Simulation summary

Task: estimate the r2SCAN+rVV10 on r2SCAN geometries result for cleavage through a sheet of Re on Cu sites in the (111) plane of cubic Cu [Fm-3m] (Γ_Re = 4.52 nm⁻² (1 per 4 primitive 2D cells), cell charge q = 0, cleaved between atomic planes spaced by 2.06 Å) (remark: the same calculation in r2SCAN missed its lab check).
Answer: change in the relaxed work of separation per Re atom (its segregation energy from the crystal to the new surface, negative if it embrittles) 0.43 eV and relative change in the relaxed work of separation (from the pure crystal's) 8.3 %

Task: estimate the DD-PBE0 on HSE06 geometries result for Co on Hf's site in monoclinic HfO2 [P21/c] (charge 0, spin 5/2, about C1 symmetry) (remark: a lower, rearranged state exists).
Answer: net spin on all the Co atoms 3.18 electrons, net spin on all the Hf atoms 0.00 electrons and net spin on all the O atoms 1.82 electrons

Task: estimate the harmonic transition-state theory on r2SCAN+rVV10//rev-vdW-DF2 result for the reaction Mo(CH3C(CH2)(CH3)N)((CH3)3CN)Cl2* → Mo((CH3)3CN)Cl2* + CH3C(CH2)(CH3)N* on Mo(110) (remark: the same calculation in rev-vdW-DF2 missed its lab check on barriers; a bond is so stretched that an adsorbate may be little more than its pieces; the barrier may be far too high, as the path may not begin at the reactant's lowest pose; further bonds break past the saddle).
Answer: log10 of the backward rate constant in s⁻¹ (300 °C, per site at unit coverages) 4.8

Q: What does HSE06 ΔSCF give for an O atom (bonded to 2 Si at 1.63 to 1.65 Å with an angle of 120°; 5.2 Å from the defect's centre; 1.9 Å into the Si from the interface) at interstitial H (charge 0; spin moment 1 μB; 0.4 Å into the Si from the interface) in a stack of (001)Si/Si4O5N2 structure (remark: atoms' shifts narrowly missed their lab check; one small model of the interface; the mean of any spin-split line)?
A: The core-level O 1s binding-energy shift (relative to the same atom without the defect) is 0.01 eV.

Task: estimate the HSE06 on r2SCAN geometries result for a Zn atom (bonded to 4 O; 3.49 Å from the defect) at interstitial H (charge -1; as a hydroxyl; nearest metals Ga at 2.2 Å, In at 2.5 Å, Zn at 2.6 Å, Ga at 2.7 Å and Ga at 2.8 Å) in non-crystalline InGaZnO4 formed by cooling at 3 kelvin per picosecond (remark: such values missed their lab check; a learned potential made the glass; it may ionize in a larger cell; metals trap two of the electrons, and in HSE06 such forms are almost never as stable as charge +1; includes a lasting rearrangement of the glass; the sign means little, as η is near 1).
Answer: quadrupole coupling C_Q of ⁶⁷Zn 31.2 MHz

Task: estimate the ωB97M-V/SMD//B3LYP-D4 result for aqueous-phase scission of the silicon–germanium bond in SiH(GeH3)(SiH3)-GeH3 (a molecular model for SiGe) by the F⁻ ion (3 additional explicit H₂O, etchant at 1 mol L⁻¹, associative reaction path) (remark: this method missed its lab check; ωB97M-V's barriers for Ge and SiGe are far above those from measured etch rates).
Answer: gas-phase electronic part of the Gibbs energy barrier at 25 °C -44.7 kJ/mol, continuum solvation part of the Gibbs energy barrier at 25 °C 89.2 kJ/mol, zero-point part of the Gibbs energy barrier at 25 °C -6.3 kJ/mol, thermal enthalpy part of the Gibbs energy barrier at 25 °C -1.4 kJ/mol and entropic (-TΔS) part of the Gibbs energy barrier at 25 °C 58.3 kJ/mol

Q: What does transition-state theory on optB88-vdW//r2SCAN+rVV10 give for the reaction O-H* + MoCl5 → O-MoCl4* + HCl at a full inhibitor layer of hexanethiol (bound by HexSH + OH* → C6H13S* + H2O; 4.5 per nm²), less one molecule per cell, on a-Al2O3 (7.2 OH/nm²) (1.11 nm² periodic slab, gas held at 10 Pa) (remark: not checked against measurements; one patch of a glass that a learned potential made; the slab has a lower form; with estimated vibrations)?
A: The log10 of the net rate per site in s⁻¹, ignoring competing reactions (250 °C) is -8.1, the log10 of the net rate per site in s⁻¹, ignoring competing reactions (400 °C) is -6.8 and the log10 of the net rate per site in s⁻¹, ignoring competing reactions (550 °C) is -6.0.

Task: estimate the RPBE//rev-vdW-DF2 result for CH2C(C)C(CH2)CH2/Ru(10-15) (remark: the same calculation in rev-vdW-DF2 missed its lab check).
Answer: formation energy (against CH4(g) and H2(g)) 6.42 eV

Q: What does harmonic transition-state theory on rev-vdW-DF2 give for the reaction CH3NH2* → CH2NH2* + H* on Si-terminated tetragonal WSi2(112) (remark: this method missed its lab check on barriers)?
A: The log10 of the forward rate constant in s⁻¹ (200 °C) is -2.7, the log10 of the forward rate constant in s⁻¹ (300 °C) is 0.1, the log10 of the forward rate constant in s⁻¹ (400 °C) is 2.1, the log10 of the backward rate constant in s⁻¹ (300 °C, per site at unit coverages) is -0.4 and the log10 of the reaction probability per collision from the gas (300 °C) is -6.0.

Q: What does B2GP-PLYP-D3(BJ)//ωB97X-D3(BJ) give for the gas-phase dissociative ionization e⁻ + Al(OSiH3) → Al + SiH3O⁺ (rearranged) + 2 e⁻ (remark: not checked against measurements)?
A: The thermochemical threshold energy at 0 K is 12.10 eV.

Q: What does HSE06 on r2SCAN geometries give for an In atom (neighbours O at 2.09, 2.13, 2.14, 2.20, 2.26 and 2.47 Å; nearest metal In at 3.01 Å; 3.71 Å from the defect) at interstitial H (charge 0; as H on metal; nearest metals In at 2.0 Å, In at 2.1 Å, Zn at 3.1 Å, In at 3.2 Å and In at 3.5 Å) in non-crystalline In-Zn oxide of metal composition In:Zn = 5:1 (remark: a learned potential made the glass; the structure isn't a minimum in HSE06; this form is never the stable one in HSE06)?
A: The net s spin on the atom (in its PAW sphere) is -0.003 electrons, the net p spin on the atom (in its PAW sphere) is -0.001 electrons and the net d spin on the atom (in its PAW sphere) is 0.002 electrons.

Q: What does r2SCAN+rVV10 give for a single H2O molecule on a free-standing h-BN monolayer with a pore formed by removing one six-membered ring and passivating each of the 6 edge atoms with one H (in the van der Waals well)?
A: The shortest distance from the molecule's O to the sheet's H is 2.63 Å, the longest O-H bond length in the molecule is 0.969 Å, the largest displacement of an atom of the sheet is 0.54 Å and the net spin moment is 0.00 μB.